Compound, Symmetry, System, Functional, Remark, Result
"In-Ga-Zn oxide (amorphous, 3:1:1 metal atomic ratio)", -, "O atom (bonded to 3 In; 2.65 Å from the defect) at an O vacancy with one H 2.7 Å away (charge -1; as H on metal; the missing O was bonded to 4 In; the metals nearest to the vacant site are In at 1.9 Å, In at 2.3 Å, In at 2.6 Å, In at 2.7 Å and In at 2.8 Å)", r²SCAN, "not checked against measurements; a learned potential made the glass; it may ionize in a larger cell; metals trap two of the electrons, and in HSE06 such forms are almost never as stable as charge +1; without the cell's charged background, about 0.2 eV higher per unit of positive charge; with the core hole its sign may differ", initial-state O 1s binding energy relative to the average for oxygen in the defect-free film -0.47 eV; initial-state O 1s core-level binding energy shift relative to the same atom in the defect-free structure -0.28 eV
hexagonal titanium boride (TiB2), "P6/mmm, no. 191", "Ge diffusing by the vacancy mechanism, substitutional on the Ti site, paired with V_Ti", PBEsol on r2SCAN geometries, not checked against measurements; may not be converged with the cell's size, solute–vacancy binding enthalpy at 0 K (positive when the pair is bound) 0.61 eV
hexagonal niobium silicide (NbSi2), "P6_222, no. 180", O at a vacancy trap on the Si sublattice, PBEsol on rescaled r2SCAN geometries, not checked against measurements, log₁₀ c_v for 50% O trapping at 100 °C (c_v in vacancies per host atom) -23.8; log₁₀ c_v for 50% O trapping at 400 °C (c_v in vacancies per host atom) -13.4; log₁₀ c_v for 50% O trapping at 800 °C (c_v in vacancies per host atom) -8.7
P21/c-phase ZrO2 with 6.25% of the cation sites taken by La and 3.12% of the anion sites taken by F, -, "σ = 0, single SQS configuration, Zr30La2O62F2", HSE06 on r2SCAN+rVV10 geometries, not checked against measurements, "highest occupied level relative to that of the polar Pca2_1 phase, aligned at the anions -0.02 eV; CBO with respect to the polar Pca21 phase, aligned at the anions -0.22 eV"
gaseous Nb(tBu)F4, -, name: (tert-butyl)tetrafluoroniobium, ωB97X-D3(BJ), -, max. bond angle F-Nb-F 178 deg
bare amorphous Al2O3, -, "C atom (in CF; bonded to F, and to O and Al of the surface) of reacted CF2 (split into CF (on Al and O) and F (on Al)), coverage 0.90 per nm²", r2SCAN on r2SCAN+rVV10 geometries, "one small patch, and a learned potential made the glass; other products may be lower; less sure, as electrons probably drifted into a level that the hole pulls down", "final-state Bader charge of C, including the core-hole charge 0.59 e; core-hole-induced increase in the adsorbate's Bader electron count (overestimates CT) 1.06"
bare Ru(0001), -, "C atom (bonded to H, O and 2 C; one of 4 alike) of intact adsorbed Ti(OiPr)4, coverage 0.63 per nm²", RPBE ΔSCF on r2SCAN+rVV10 geometries, not checked against measurements, "core-level C 1s binding-energy shift (relative to C bonded to H, O and 2 C in gaseous Ti(OiPr)4, after adding the adsorbate-free surface's work function) -0.66 eV"
wurtzite AlN, P63mc, "Ca on Al's site next to Zn on Al's site, charge +1, spin 3/2, about Cs symmetry, nucleus: Al with 4 N at 1.85 to 1.95 Å, 1.95 Å from the atom with the most spin, mean of 2 alike", HSE, a state with opposed spins is lower; the ground state is unsure; the isotropic part lacks core polarization, ²⁷Al Fermi contact coupling A_iso -7.26 MHz; axial part b of the aluminum-27 hyperfine interaction (A∥ = A_iso + 2b) 0.30 MHz
non-crystalline SiOₓ of composition x = 1.75 (Si40O70 cell), -, "reaction Si-Si + HBr → Si-Br + H-Si of one molecule with one Si-Si bond, product, at a typical 2.35 Å Si–Si bond, attacked Si bonded to 3 O and 1 Si, leaving Si to 3 O and 1 Si at 106°, 109° and 117° to the bond", r2SCAN+rVV10, the glass is a bond-switching model; other bonds change too, interatomic distance between the attacked and leaving silicon atoms 3.11 Å; r(Si_attacked–Br_molecule) 2.40 Å; separation between the incoming molecule's Br and the transferred H 2.79 Å; Si···H distance (leaving atom to transferred atom) 1.50 Å
beta-Si3N4, "P6_3/m, no. 176", "(C_Si–Va_N) defect complex, 3-coordinate N site, mean N–Si bond length 1.73 Å, spin-only moments 0 μB (charge +1) and 1 μB (charge 0)", HSE, such energies were too low in their lab check, "vertical photoluminescence energy for electron capture at charge +1 1.80 eV; vertical defect-to-conduction-band transition energy, initial charge 0 3.83 eV; vertical emission energy for recombination of a valence band hole with the defect in charge state 0 1.94 eV; E_abs for hole photoemission to the valence band from q = +1 (vertical) 3.96 eV"
MoSi2, I4/mmm, "Mn migration by the vacancy mechanism, on Mo's site, paired with a vacancy of Mo", RPBE on r2SCAN geometries, not checked against measurements; may not be converged with the cell's size, solute–vacancy binding enthalpy at 0 K (positive when the pair is bound) 0.12 eV
diffusion of the pair of substitutional Zn and a vacancy on Al sites along the Σ5 (210)[001] symmetric tilt grain boundary in L12 Al3Sc, -, -, RPBE, not checked against measurements, segregation energy relative to the same defect in bulk Al3Sc (negative = favourable) -0.99 eV
pristine MgO(100), -, "ordered monolayer of the thiol C10H5F17S (R-SH → RS* + H*, R = 1H,1H,2H,2H-perfluorodecyl, H* on a surface anion), areal density 3.25 nm⁻², 2-molecule supercell", BEEF-vdW on rev-vdW-DF2 geometries, "this kind of calculation missed its lab check; such changes were mostly too negative; protons moved, so the layer isn't quite the equation's product", "work function shift relative to the uncoated surface, from the vacuum potential step in the absence of band bending 1.80 eV"
amorphous In-Zn oxide (In:Zn = 1:3), -, "O atom (neighbours Zn at 1.96 Å (which has 4 O), Zn at 2.00 Å (5 O), In at 2.10 Å (5 O), In at 2.47 Å (6 O)), defect-free, quenched sample 7, 1 eV broadening, energy scale calibrated to ZnO's measured peak", r2SCAN with half a core hole, not checked against measurements; a learned potential made the glass, O K-edge absorption cross section at the 1st of 3 peaks 1.11 Mb; absolute height of the 2nd of 3 peaks in the oxygen K-edge absorption spectrum 1.12 Mb; O K-edge XANES intensity at the top of peak 3 of 3 (as a cross section) 0.51 Mb
*COOH → *CO + *OH on the Al-terminated (100) facet of NiAl, -, -, RPBE//rev-vdW-DF2, -, E_a from the adsorbed reactant 0.81 eV
fcc Cu Σ5(001) twist GB with Ta solute, -, "on Cu sites, solute coverage 1.56 atoms/nm²", PBEsol + Landauer transport, the same calculation in r2SCAN missed its lab check on pure metals' clean boundaries; may not be converged, solute contribution to the specific grain boundary resistance 0.36 fΩ m²; specific resistance 0.520 fΩ m²; average probability of electron reflection 36.6 %; area-normalized Landauer conductance 0.7037 ×10¹⁵ S/m²
GaAlAs2 (P-4m2) with C on 1.56% of the As sites (3.4×10²⁰ cm⁻³), -, "ordered alloy, periodic array of neutral dopants, at the undoped r2SCAN lattice, no spin-orbit coupling", LAK on r2SCAN geometries, not checked against measurements, energy of the Γ valley above the CBM (undoped) 0.144 eV; Gamma-valley energy shift with respect to the CB edge due to doping -0.042 eV; E_c(0.94 of Γ→M) − E_CBM in the undoped host 0.248 eV; doping-induced change in the energy of the electron valley at 0.94 along the Γ→M line above the conduction band edge 0.018 eV
CuAu-type In0.5Ga0.5As, -, "point defect Pt_Ga, In and Ga in alternate (001) planes (the real alloy is mostly random), charge -1, atom: As with 1 Ga at 2.43 Å, 1 Pt at 2.43 Å and 2 In at 2.64 Å, 2.4 Å from the defect", r2SCAN ΔSCF, such values missed their lab check; one k-point can split like atoms by about 0.3 eV, As 3d binding energy shift with respect to the pristine bulk -0.28 eV; initial-state contribution to the As 3d core-level shift relative to the perfect crystal -0.11 eV; final-state contribution to the As 3d core-level shift relative to the perfect crystal -0.17 eV
GaN(0001) at θ(Cl) = 0.75 ML with respect to top-layer Ga, -, "ligand transfer Cl* + Hhfac → hfac* + HCl, which hands hfac to a top Ga atom (originally bonded to 3 N and 2 Cl), lateral cell area of 1.05 nm²", ωB97M-V//r2SCAN+rVV10, r2SCAN+rVV10 missed its lab check on barriers; a higher saddle may lie on the way; a lower path may exist; includes a rearrangement after desorption; the polar slab has an unscreened field, "highest overall barrier between any state and a later state, with the desorption step counted 1.09 eV"
reaction Rh(cod)* + O* → Rh* + cyclo[CH(O)CH2CH2CHCHCH2CH2CH]* on Rh(100), -, "cod: 1,5-cyclooctadiene", rev-vdW-DF2, "this method missed its lab check; the saddle is only one stage's, and another may be higher; DFT didn't follow the whole path", "E_TS − E_IS, with the reactants adsorbed separately as the initial state 1.99 eV"
"hydroxylated wurtzite ZnO(0001), with 5.6 bridging OH per nm²", -, "surface O atom (bonded to 3 Zn, and to Ga of the adsorbate; 0.1 Å above the adsorbate-free surface's top heavy atom) beside the adsorbed product of the step O-H* + O-GaMe2* → (O)2GaMe* + CH4 (earlier: GaMe3 binds at O-H and loses Me as CH4), coverage 0.92 per nm²", r2SCAN ΔSCF on r2SCAN+rVV10 geometries, "its lab check passed, but had no case like this; the slab has an unscreened polarization field; the product may have lower forms", "O 1s XPS shift due to final-state effects, measured from the substrate's own peak 0.04 eV"
"hydroxylated hexagonal La2O3(0001), with 10.0 OH per nm²", -, "etch step HBr(g) → Br (on 2 La) + H (on 1 OH) (HBr splitting its H-Br bond, starting over La and O), 1.20 nm² cell", rev-vdW-DF2//r2SCAN+rVV10, "not checked against measurements; the surface has many forms, and lower ones may exist; the surface is metastable, as it has a lower form", energy of reaction (infinitely separated reactants to product) -1.61 eV
tetragonal tantalum silicide (Ta2Si), "I4/mcm, no. 140", "freestanding 0.39-nm-thick (101)-oriented thin film, 6 atomic layers thick, terminated on each side by Ta 0.34 Å above the next Si plane before relaxation, current in the [1-1-1] direction at 300 K", PBEsol on rescaled r2SCAN geometries, not checked against measurements, ballistic electrical conductance per unit transverse length 2.69 G₀/nm; Sharvin conductance per unit cross section G_Sh/A 0.534 ×10¹⁵ S/m²; (G_bal/A)/(G_bal/A)_bulk 1.21; fraction of bulk conductivity at the same constant scattering time 0.862
"AbC BaC-stacked SnSSe on ZrSe2, with SnSSe ordered S-Sn-Se from the bottom", -, "anion positions in capital letters, lowest plane first, strained to remove the lattice mismatch", LDA, "not checked against measurements; rough, as the gap is nearly or fully closed", valence-band maximum (VBM) vs. vacuum above the slab -5.518 eV; conduction band minimum relative to the top vacuum level -5.431 eV